[harmonic transition-state theory on RPBE//rev-vdW-DF2] the reaction TaCp(CO)2* → TaCp(CO)* + CO* on Al-terminated Al3Ta(110): log10 kf(200 °C) in s⁻¹ = 5.3, log10 kf(300 °C) in s⁻¹ = 6.6, log10 kf(400 °C) in s⁻¹ = 7.6, log₁₀(k_−1/s⁻¹), reverse step, per site with θ = 1 for each reacting adsorbate, T = 300 °C = 8.7
[rev-vdW-DF2] β-Si₃N₄(0001) with 6.0 NH₂/nm² and 6.0 NH/nm², band of the antisymmetric N-H stretch of NH2 bonded to Mo (one mode per cell) at the reacting site after the step N-MoCl4* + NH3 → N-MoCl3(NH2)* + HCl (earlier: MoCl5 binds at N-H and loses Cl as HCl; one surface proton had also moved), 1.5 nm² surface cell (remark: the product may have lower forms): d_avg of the bonds involved in the stretching mode = 1.023 Å
[PBEsol ΔSCF on r2SCAN+rVV10 geometries] silanol-terminated α-quartz SiO₂(0001) slab (geminal SiOH: 9.7 nm⁻²), Mo atom (bonded to O and 4 Cl, and to O of the surface) of intact adsorbed MoOCl4, coverage 0.70 × 10¹⁴ cm⁻² (remark: its lab check passed, but had no case like this; its calibration, in a metal, may not carry over; less sure, as electrons probably drifted into a level that the hole pulls down; functionals disagree widely; less sure for a transition metal in a compound): EB(Mo 3d5/2) (adsorbate-free surface E_vac = 0, calibrated to one experimental line) = 238.64 eV
[scalar-relativistic CCSD(T)] an isolated pair of neutral F atoms, lowest electronic state found, relative to the separate atoms (remark: not checked against measurements; less sure, as one determinant describes the pair poorly): E_int at R = 0.45 Å = 295.9 eV